Crystal	Symmetry	System	Theory	Remark	Result
Co2AlGe	Fm-3m, cubic	Si_Al center, 1 of 8 replaced	r²SCAN+rVV10	-	energy of substitution 0.4 eV
Sc4N2Se3	C2/m, monoclinic	(010) face, 7.3 Å thick film	PBEsol	-	ionisation energy 4.8 eV
RbTiSe2	-	(001)-cut slab, about 8 Å thick, orientation given in the ordered crystal's axes, with tellurium in place of the outermost selenium	LDA	-	ionisation energy 4.3 eV
NbMoS2Se2	C2/m, monoclinic	atomically thin sheet, layer count 2	rVV10	-	cleaving energy 0.5 J/m²
CuAg3Zn2Ge2Se8	C2, monoclinic	-	optPBE-vdW	doubtful: it includes the strain energy of another functional's geometry	ΔE_mix vs. I-42m Ag2ZnGeSe4 and I-42m Cu2ZnGeSe4 6.749 meV/atom
Ca5Pd4Au	P4/mmm	-	PET-OMAD-S (machine-learned potential)	-	lowest Γ-point phonon frequency excluding acoustic modes (imaginary reported as negative) 37.15 cm⁻¹
Sc8Ta	I4/mmm, tetragonal	H_i^0 center, 27-atom supercell, Ta-rich conditions	HSE06	doubtful: it includes the strain energy of another functional's geometry	formation energy E_f -0.7 eV
LiMnF4	P21/c, monoclinic	-	WC	-	magnetic moment per atom 0.7 μ_B/atom
GeTiSe3	R-3, rhombohedral	atomically thin sheet, layer count 2	r²SCAN+rVV10	-	ionisation energy 5.3 eV
Ta3Nb4Co6	R-3m, rhombohedral	(10-11) face, 12.6 Å thick film	HISS	doubtful: it includes the strain energy of another functional's geometry	surface formation energy 3.3 J/m²
DyNi2P2	I4/mmm, tetragonal	-	r²SCAN	-	DOS within ~0.2 eV of E_F 1.027 states/eV per atom; spin polarization around the Fermi energy -67.72 %; maximum atom-resolved spin moment 4.822 μ_B
K2CdCl4	C2/m, monoclinic	(100) face, 5.7 Å thick film	MACE-MPA-0 (machine-learned potential)	-	surface formation energy 0.2 J/m²
ScRhAs	P-62m, hexagonal	(10-10) face, 11.4 Å thick film	HSE03	-	DOS within ~0.2 eV of E_F 0.554 states/eV per atom
AcCuTeO6	P312	(11-20) surface, 7.8 Å film	r²SCAN	-	surface formation energy 1.2 J/m²
SeO2	P212121, orthorhombic	-	HSE06+D3	-	lattice parameter a 4.329 Å; b 5.228 Å; c-axis length 8.029 Å
Ta4Mo	I4/m, tetragonal	(100) face, 18.2 Å thick film	HSE06	-	calculated band gap 0.0 eV